compound	symmetry	system	functional	theoretical band gap [eV]
Ti4AlC2S(11-20)	No. 187	thickness t = 6.2 Å	HSE06 hybrid DFT	0.00
NbWMo2(100)	No. 71	thickness t = 9.5 Å	HSE06 hybrid DFT	0.00
HfZr3NbN5	I4mm	(110) surface, 9.0 Å film	optPBE-vdW	0.00
BaSrBi2O6	No. 8	-	HSE06 hybrid DFT	1.08
Nb2WS4Se2	No. 8	two-dimensional crystal, layer number N = 1	HISS+SOC	0.00
Co4ZnGa3	No. 166	-	HSE06 hybrid DFT	0.00
RuIrCo3(010)	No. 44	thickness t = 5.3 Å	GGA-PBEsol	0.00
Nb8In(100)	No. 139	thickness t = 19.7 Å	HSEsol	0.00
TaCo2B4	Immm	(100) surface, 7.6 Å film	HSE06 hybrid DFT	0.00
TaPt2	Immm	-	MVS	0.00
Ti4VN4	No. 87	-	HSE06 hybrid DFT	0.00
ScAgZn2(110)	No. 225	thickness t = 13.5 Å	HSE06 hybrid DFT	0.00
MgZnTe2	-	(110) surface slab, approximately 11 Å thick, with S on the outermost Te sites	GAM	1.46
Cd5ZnTe6(10-10)	No. 157	thickness t = 6.8 Å	HSEsol	2.52
Au2In	-	(101) surface slab, approximately 9 Å thick, with Cu on the outermost In sites	HSE12	0.00
Ni6TiSiGe3	No. 187	-	HSEsol	0.00